DFT results

Mg_2 on graphene, lowest-lying isomer found, unreacted with the support | DFT (PBEsol) (remark: the same calculation in r2SCAN+rVV10 missed its lab check; a cluster changed between flat and heaped in this method) | binding energy per atom against isolated adatoms (positive if bound): 0.08 eV | energy to detach one atom as an isolated adatom: 0.17 eV | energy per atom relative to the bulk metal: 1.57 eV | binding energy per atom against free atoms (positive if bound): 0.14 eV
O(2×1)/Mo(110) with threefold-hollow adsorption at θ_O = 0.5, surface Mo atom (bonded to 2 O and 10 Mo, and to O of the adsorbate; 1.1 Å below the adsorbate-free surface's top heavy atom) beside reacted MeSO3H (split into CH3O3S (on Mo) and H (on O)), 0.89 nm⁻² coverage | PBEsol ΔSCF on r²SCAN+rVV10 geometries (remark: its lab check passed, but had no case like this; other products may be lower) | core-level Mo 3d5/2 binding energy (from the Fermi level, calibrated to one measured line): 228.35 eV | core-level Mo 3d5/2 binding-energy shift (relative to the substrate's own line): 0.45 eV
HCHO* → HCO* + H* on the Al-terminated Al3Ti(110) surface | rev-vdW-DF2 (remark: this method missed its lab check) | activation barrier from the adsorbed reactant: 0.84 eV | energy of the transition state relative to the gas-phase reactant: -0.76 eV
aniline adsorbed on fluorinated monoclinic ZrO2(-111), with 18.0 F per nm², molecular adsorption, coverage 0.75 nm⁻² | r²SCAN+rVV10 (remark: the surface is metastable, as it has a lower form; a bond of the surface opens) | deformation energy of the surface: 0.57 eV | deformation energy of the adsorbate: 0.08 eV | interaction energy of the deformed adsorbate and surface: -2.05 eV | nonlocal dispersion term of the adsorption energy: -0.43 eV
substitutional N at the O site in amorphous InGaZnO4, O site with Zn–O = 1.96 Å and In–O = 2.03, 2.08 Å before defect formation | r2SCAN meta-GGA (remark: a learned potential made the glass; not checked against measurements, and a related check on crystals missed; one site in one model; in a larger cell the conduction band may take its electrons) | reaction energy of filling the O vacancy (negative if favourable) (from ½N2, charge 0 when empty and -1 when filled, Fermi level at the conduction band minimum): 1.21 eV | reaction energy of filling the O vacancy (negative if favourable) (from ½N2, charge +2 when empty and -1 when filled, Fermi level at the conduction band minimum): 1.36 eV
gaseous AsHEt, name: ethylhydridoarsenic | ωB97M-V without VV10//ωB97X-D3(BJ) (remark: not checked against measurements) | mean static electronic polarizability: 8.91 Å³
2H-MoTe2 (P63/mmc) doped on the Mo site to Ta/(Ta + Mo) = 12.5% (1.6×10²¹ cm⁻³), layered crystal in bulk form, neutral dopant superlattice, r2SCAN+rVV10 cell parameters of the undoped host, SOC excluded | LAK on r²SCAN+rVV10 geometries (remark: the same calculation in HSE06 missed its lab check) | optical effective mass (undoped host with as many holes in rigid bands): 1.38 m_e | unscreened plasma energy (undoped host with as many holes in rigid bands): 1.27 eV
H/Si(110) (H-capped everywhere but the reacting site), band of the Si-H stretch of SiH3 bonded to Si (2 modes per cell) at the reacting site after the step Si2H6(g) → Si2H5* + H* (at two bonded surface atoms (bare Si and bare Si)), computational cell 1.3 nm² in area | r²SCAN+rVV10 (remark: the product may have lower forms) | harmonic wavenumber of the band's lowest mode: 2192 cm-1 | harmonic wavenumber of the band's highest mode: 2214 cm-1 | harmonic wavenumber (as seen by a field normal to the surface): 2195 cm-1 | harmonic wavenumber (as seen by a field parallel to the surface): 2212 cm-1
single O dopant replacing a host atom 4.1 Å under the Cu(111) surface, O displaced from the lattice site after relaxation | BEEF-vdW on rescaled rev-vdW-DF2 geometries (remark: the same calculation in rev-vdW-DF2 missed its lab check on pure metals) | substitution energy (O taken from gaseous H2O minus H2, Cu returned to solid Cu): 2.54 eV
acid-base equilibrium [OsO4(OH)]⁻ + H2O ⇌ H⁺ + [OsO4(OH)2]²⁻ in water | r²SCAN-D4/SMD//B3LYP-D4 with 12 explicit outer waters (remark: the same calculation in ωB97M-V/SMD missed its lab check; the method's mean absolute error on like measurements is 2.6 log units) | pKa at 25 °C: 11.0
α-cristobalite SiO2(101) with 4.9 Q³ silanols/nm², O atom (in C2H8HfInO3; bonded to H and Hf; accepting an H bond from O) of the adsorbed product of the step Hf-O-H* + InMe3 → Hf-O-InMe2* + CH4 (earlier: HfCl4 binds at O-H and loses Cl as HCl, then H2O replaces the grafted group's Cl with OH, releasing HCl (three times)), 0.61 nm⁻² coverage | r²SCAN+rVV10 (remark: the product may have lower forms) | bond length O-H: 0.96 Å | bond length O-Hf: 1.99 Å | hydrogen-bond length from H to its acceptor (accepted from O): 1.89 Å | height above the adsorbate-free surface's top heavy atom: 1.6 Å
gaseous IrI, name: iridium monoiodide | ωB97M-V without VV10//ωB97X-D3(BJ) (remark: not checked against measurements) | mean static electronic polarizability: 11.4 Å³